DFT results

LaGaN2 (space group No. 122)
functional: r2SCAN with the gap of HSE06, with independent particles
maximum refractive index over all polarization directions at a wavelength of 532 nm: 2.86

HfZrON2 (space group No. 73)
functional: r2SCAN with the gap of HSE06, with independent particles
maximum refractive index over all polarization directions at a wavelength of 532 nm: 2.73

Ba2PbTi4SnO12 (space group No. 25)
functional: r2SCAN with the gap of HSE06, with independent particles
maximum refractive index over all polarization directions at a wavelength of 532 nm: 2.54

BaTi2SnO6 (space group No. 160)
functional: r2SCAN with the gap of HSE06, with independent particles
maximum refractive index over all polarization directions at a wavelength of 532 nm: 2.62

TlBa2BiTi4O12 (space group No. 38)
functional: r2SCAN with the gap of HSE06, with independent particles
maximum refractive index over all polarization directions at a wavelength of 532 nm: 2.36

Pb4Hf3TiO12 (space group Pc)
functional: r2SCAN with the gap of HSE06, with independent particles
maximum refractive index over all polarization directions at a wavelength of 532 nm: 2.44